Calculated properties

We ran LAK ΔSCF on r2SCAN geometries on a Ru atom (bonded to 12 Ru at 2.64 to 2.71 Å; 4.2 Å into the electrode from the electrode's outer plane) in a stack of amorphous HfO2 layer contacted on both sides by Ru(0001) (remark: atoms' shifts narrowly missed their lab check; one small model of the interface; the stack has a lower, rebuilt form) and found that its shift in Ru 3d core-electron binding energy (CEBE) on going from RuO4 gas (vacuum-level zero) to the solid (Fermi-level zero) is -15.25 eV and its Ru 3d core-level shift relative to the mean binding energy inside the electrode is -0.01 eV.